First-principles data

When a Sn atom (in ClSn; bonded to Cl, and to 3 Cu of the surface) of reacted SnCl4 (split into Cl2Sn (on Cu) and 2 × Cl (on Cu)) on clean Cu(111) (at a coverage of 1.14/nm²) is calculated with r2SCAN+rVV10 (remark: other products may be lower), the bond length Sn-Cl is 2.70 Å, the shortest bond length Sn-Cu (to the surface) is 2.71 Å, the longest bond length Sn-Cu (to the surface) is 2.75 Å and the height above the adsorbate-free surface's top heavy atom is 2.3 Å.